We ran HSE06 on interstitial C near the interface of SiO$_2$ on the polar faces of 4H-SiC (0.6 Å into the amorphous SiO2 from interface 2, the C face, (000-1), of 4H-SiC against SiO2, bonded to 1 C + 2 O at charge +2, bonded to 1 C + 1 H + 1 O + 1 Si at charge -2) (remark: one site in one model) and found that its net spin magnetic moment in charge state -1 is 1 Bohr magnetons, its minimum bond length at the C atom (C–O bond), charge state -1 is 1.288 Å, its IAO atomic charge of C for the defect in charge state -1 is -0.20 e and its largest local magnetic moment by Hirshfeld analysis, on C, charge state -1 is 0.31 Bohr magnetons.

When missing O atom with H added, near the boundary of amorphous SiO$_2$ on amorphous InGaZnO$_4$ (5.6 Å into the amorphous SiO2 from interface 1) is calculated with HSE06 (remark: one site in one model; the passivant doesn't stay bonded at the defect; its depth differs with its charge), the net spin magnetic moment in charge state +2 is 1 Bohr magnetons, the minimum bond length at the H atom (H–O bond), charge state +2 is 0.991 Å, the IAO atomic charge of H for the defect in charge state +2 is 0.41 e and the largest local magnetic moment by Hirshfeld analysis, on Si, charge state +2 is 0.71 Bohr magnetons.